Within HSE06, Zr₂ICl₅ [Amm2, no. 38] is found to have a calculated band gap of 0.96 eV.
Within r2SCAN with spin–orbit coupling, K2Zr(NH2)6 [R-3c] is found to have a r2SCAN gap with the coupling of 3.75 eV.
Within r2SCAN+rVV10, La₃SiBr₃ [I4₁32, no. 214] is found to have a wavelength (dip in reflectance) of 660 nm and a reflectance (dip in reflectance) of 17 %.
Within r2SCAN+rVV10, C10H16N10S2Zn [C2/c] is found to have an electrons per atom (filled shells, Zn 3d) of 9.9, a band centre from the valence band top (filled shells, Zn 3d) of -5.11 eV, an electrons per atom (filled shells, C 2p) of 2.6, a band centre from the valence band top (filled shells, C 2p) of -4.85 eV, an electrons per atom (filled shells, N 2p) of 3.6 and a band centre from the valence band top (filled shells, N 2p) of -4.51 eV.
Within r2SCAN, Tl₂Mo₉S₁₁ [R-3, no. 148] is found to have a nearest neighbours (Mo–S) of 2.39 Å and a nearest neighbours (Tl–S) of 2.94 Å.
Within r2SCAN+rVV10, La₆GeP₂Se₃ [C2/m, no. 12] is found to have a mean Bader charge (La) of 1.63 e, a mean Bader charge (Ge) of -1.87 e, a mean Bader charge (P) of -1.83 e and a mean Bader charge (Se) of -1.41 e.
Y₂Co₅Ni₁₂ [R-3m, no. 166] was studied in r2SCAN, where its volume equals 12.4 Å³ per atom.
Within r2SCAN, Pd₂Pt₃Zn₄ [P-3m1, no. 164] is found to have an absorption of a small sphere in water (400 to 700 nm) of 23 μm²/μm³ and an absorption of a small sphere in water (700 to 1350 nm) of 4.2 μm²/μm³.
TlCuZrTeS₂ [Cmcm, no. 63] was studied in r2SCAN+rVV10, where its nearest neighbours (Cu–S) equals 2.27 Å, its nearest neighbours (Zr–S) equals 2.59 Å, its nearest neighbours (Cu–Te) equals 2.60 Å and its nearest neighbours (Tl–S) equals 3.19 Å.
CaWSbO₆ [C2/c, no. 15] was studied in r2SCAN+U, where its elastic constant (C46) equals 11.3 GPa.
Within r2SCAN, Y4MgRu2Cu [R-3m] is found to have a bulk modulus of 86 GPa.
Within r2SCAN, YAg₄Al₂ [I4/mmm, no. 139] is found to have a permittivity at 633 nm (ε1) of -1.3 and a permittivity at 633 nm (ε2) of 17.
Co₅Ni₂Rh₂ [P-1, no. 2] was studied in r2SCAN with spin–orbit coupling, where its magnetic anisotropy constant equals 0.29 MJ/m³, its magnetic anisotropy energy equals 0.027 meV per magnetic atom, its magnetic anisotropy field equals 0.51 T, its magnetic hardness parameter equals 0.42, its bound on the energy product equals 376 kJ/m³ and its spin magnetisation equals 1.43 T.
Within r2SCAN, Y3Ru2Hg [P4/mmm] is found to have an interband ε2 (3 eV) of 11 and an interband ε2 (5 eV) of 7.5.
BaLaGaO₄ [P2₁/m, no. 11] was studied in r2SCAN, where its electron effective mass equals 0.78 electron masses.
Mg₄RuGa₅ [I4mm, no. 107] was studied in r2SCAN, where its plasma frequency equals 3.71 eV, its rms Fermi velocity equals 7.81 ×10⁵ m/s, its resistivity times mean free path equals 30.7 ×10⁻¹⁶ Ω m², its lowest plasma frequency equals 3.39 eV, its highest plasma frequency equals 4.27 eV and its resistivity times mean free path along best axis equals 24.2 ×10⁻¹⁶ Ω m².